1. CaNiSi2 (P63/mmc), (11-20) surface, 7.7 Å film: HISS (remark: doubtful: it includes the strain energy of another functional's geometry) surface energy 1.16 J/m²
2. Nb<sub>2</sub>CoSi<sub>2</sub> (C2/m), Co-site Fe, 1 out of 6: HSEsol density of states within about 0.4 eV of the Fermi level 0.360 states/eV per atom
3. Hf<sub>2</sub>TaS<sub>5</sub>Te (P3m1), S-site Se (site 4 of 5), 1 out of 20: TASK density of states within about 0.4 eV of the Fermi level 0.290 states/eV per atom
4. Nb<sub>4</sub>V<sub>3</sub>C<sub>2</sub>N<sub>5</sub> (Imm2): PBEsol lattice constant a 3.024 Å, lattice constant b 4.300 Å, lattice constant c 21.24 Å